First-principles data

## sodium hexafluoroyttrate (Na₃YF₆) (R3)
r2SCAN meta-GGA results
average volume per atom: 14.4 A^3/atom

## CuLuSeS (P2₁/m)
r2SCAN+D4 results
minimum energy spacing between the highest and second-highest valence bands near the band edge: 0.01 eV
hole effective mass in the lightest direction: 0.53 m_0
maximum eigenvalue of the hole effective-mass tensor: 1.65 m_0
energy separation to the next band at the valence band maximum: 0.06 eV
limited electron density-of-states effective mass: 1.33 m_0